Computed values

trigonal YOF, point defect La_Y
functional: r²SCAN
remark: this charge state isn't settled
on-site magnetic moment of La in the +3 charge state, integrated over the PAW sphere: -0.01 μB
on-site magnetic moment of La in the -1 charge state, integrated over the PAW sphere: 0.09 μB